When N2SrTh (space group R-3m) is calculated with r2SCAN (remark: without LO-TO splitting), the highest Γ-point phonon frequency is 500 1/cm.